First-principles data

Q: What does r²SCAN+U give for MoTi4Ba5O15 in Cmmm?
A: The formation energy is -3.25 eV/atom.

Task: estimate the r²SCAN+rVV10 result for TiSbTe in Immm.
Answer: formation energy -0.61 eV/atom

Q: What does r2SCAN meta-GGA give for orthorhombic perovskite ZrSrO3 in Pnma?
A: The formation energy is -3.59 eV/atom.
Experimentally, it has a formation enthalpy of -1767.3 kJ/mol (298 K).

Q: What does r2SCAN meta-GGA give for ordered Hf0.5Ti0.5N in R-3m?
A: The formation energy is -1.89 eV/atom.